Computed values

shorted MFM stack of RuAl(110)/o-Hf₀.₅Zr₀.₅O₂(001) (Pca21)/RuAl(110), 8 cation planes thick, ordered alloy, CsCl-type RuAl strained to the film, abrupt single-domain model, polarization referenced to cubic fluorite, 1/2 O added per outermost cation at the top interface, P pointing toward the top interface
functional: PBEsol on r2SCAN+rVV10 geometries
remark: not checked against measurements
E_⊥ in the film (normal to the film plane, negative if opposing P): 0.4 MV/cm

gas-phase abstraction reaction of IrH(CO)₄ with NH₂ to give Ir(CO)₄ and NH₃
functional: PBE0-D3(BJ)//ωB97X-D3(BJ)
remark: the same calculation in ωB97M-V missed its lab check on activation energies; strong spin-orbit coupling is left out
enthalpy of the doublet transition state relative to the separated reactants at 298 K: -8.0 kJ mol⁻¹